Computed values

| Compound | Symmetry | Functional | Maximum magnetic moment on an individual atom [μ_B] | net magnetization [T] | Magnitude of the spin polarization at the Fermi level [%] | Energetic preference for ferromagnetism over the lowest-lying alternative ordering [meV per magnetic atom] |
|---|---|---|---|---|---|---|
| orthorhombic Ir$_2$AlO$_6$ | Cmmm | r²SCAN | 0.54 | 0.02 | 1 | -39 |